First-principles data

## triclinic Ge₄SeS₃ (No. 2), titanium at an interstitial site (Tiᵢ), alloy with an ordered atomic arrangement
r2SCAN+rVV10 results
remark: this charge state isn't settled
closest titanium–sulfur distance, charge state +4: 2.33 Å
closest titanium–sulfur distance, charge state +3: 2.34 Å
closest titanium–sulfur distance, charge state +1: 2.36 Å
closest titanium–sulfur distance, charge state -1: 2.47 Å
closest titanium–sulfur distance, charge state -2: 2.51 Å